r2SCAN+U run on Mg2FeO4 (Cmmm) finished: specific heat at constant volume at 298 K = 0.732 J/g·K